{"formula": "UAu2Al", "sg": "Pnma", "xc": "r2SCAN", "nearest neighbours (Au–Al) [Å]": 2.62, "nearest neighbours (U–Au) [Å]": 3.06}
{"formula": "Cu2Al2Te3Se", "sg": "C2", "xc": "r2SCAN+rVV10", "volume [Å³ per atom]": 25.5}
{"formula": "Ca2ZnSi3", "sg": "Imm2", "xc": "r2SCAN", "permittivity at 633 nm (ε1)": 4.0, "permittivity at 633 nm (ε2)": 11}
{"formula": "ScAu2Zn2", "sg": "I4/mmm", "xc": "r2SCAN", "electrons per atom (filled shells, Sc 3d)": 1.9, "band centre from the Fermi level (filled shells, Sc 3d) [eV]": -2.35, "electrons per atom (filled shells, Au 5d)": 9.7, "band centre from the Fermi level (filled shells, Au 5d) [eV]": -5.21, "electrons per atom (filled shells, Zn 3d)": 10, "band centre from the Fermi level (filled shells, Zn 3d) [eV]": -7.70}
{"formula": "post-perovskite NaNiF3", "xc": "r2SCAN+U", "hole mass (along c) [m_e]": 3.1, "hole mass (along a) [m_e]": 17}
{"formula": "Rb2U2PuTe6", "sg": "C2/m", "xc": "r2SCAN+rVV10", "largest spin moment within a sphere [μB]": 4.97}
{"formula": "AgNiRuF6", "sg": "P-31c", "xc": "r2SCAN+U", "electron density of states mass [m_e]": 10, "effective density of conduction states at 300 K [per cm³]": 8.2e+20, "distance to the next conduction band of its spin [eV]": 0.00, "distance to the conduction bottom of the other spin [eV]": 1.38, "hole mass [m_e]": 11, "hole density of states mass [m_e]": 11}
{"formula": "Nb4MoRh5", "sg": "Pmmm", "xc": "r2SCAN", "interband ε2 (3 eV)": 20, "interband ε2 (5 eV)": 14}